DFT results

r²SCAN molecular dynamics gives the recoil ejection of In from the surface of bare bixbyite In2O3(111) (kick along the outward normal to the In atom, which has 5 In-O bonds to the surface and lies 0.87 Å below the highest atom, 1.78 nm² cell at 0 K, one trajectory after a recoil of 15.89 eV) an E_⊥(In) at t = 90.52 fs of 4.94 eV, an E_⊥(In) at t = 108.52 fs of 4.26 eV, an E_⊥(In) at t = 126.52 fs of 3.79 eV, an E_⊥(In) at t = 147.52 fs of 3.40 eV and an E_⊥(In) at t = 168.52 fs of 3.09 eV.